crystal	space group	system	functional	remark	result
ZnFeTa₄	P4/mcc, #124	Fe(Zn)⁰ center, pure-element reservoirs, 24-atom supercell	HSE	doubtful: it includes the strain energy of another functional's geometry	defect formation energy 1.37 eV
MoUN₄	P4/mmm, #123	-	HSE	-	calculated band gap 0.00 eV
SnTa₃	P4/mmm, #123	Sn(Ta)⁰ center (site 1 of 2), 32-atom simulation cell, Sn-rich chemical potentials	HSE	doubtful: it includes the strain energy of another functional's geometry	defect formation energy 1.02 eV
NiK₂Cs₂O₄	Cm, #8	-	r²SCAN	-	largest spin moment on one atom 0.951 μB; energy of mixing from Cs4NiO4 and K4NiO4 in the C2/m structure 29.86 meV/atom
Hf₄C₃	R3̄m, #166	(112̄0) face, thickness t = 8.2 Å	HSE	-	work function 3.30 eV
Ga₂AgPt₃	P4/mmm, #123	-	GGA-PBEsol	-	lowest optical phonon at the zone centre (negative if imaginary) 29.83 cm⁻¹
CdZnMgS₂Se	Cc, #9	-	r²SCAN	-	volume 23.4 Å³/atom
Fe₃W	Pm3̄m, #221	-	GGA-PBEsol	-	volume 11.5 Å³/atom
PtCoFe	I4mm, #107	(110) face, thickness t = 5.7 Å	GGA-PBEsol	-	net moment 1.70 μB/atom
Sn₂GeSi₃C₂	Pm, #6	-	r²SCAN	-	volume 18.5 Å³/atom
Al₃MoTi₄	I4/mmm, #139	-	GGA-PBEsol	-	density 4.888 g/cm³; mean distance to the nearest neighbour 2.706 Å; mean distance from Ti to its 14 nearest neighbours 2.912 Å
CoRh₂	P3̄m1, #164	(101̄0) face, thickness t = 4.6 Å	HSE	-	net moment 1.59 μB/atom
Sn₄Ni₂Ca₃	C2/m, #12	-	HSE	-	density of states within about 0.2 eV of the Fermi level 0.397 states/eV per atom
Ta2Pd4AgHg2	C2/m	-	PET-OMAD-S (machine-learned potential)	-	bulk modulus 173 GPa
GaBa	I4/mmm, #139	(100) face, thickness t = 14.6 Å	rVV10+SOC	-	work function 3.44 eV
BiCoRbCl₆	P312, #149	(112̄0) face, thickness t = 6.7 Å	HSE	doubtful: the result may have an error that comes from the set-up or the analysis	largest spin moment on one atom 2.645 μB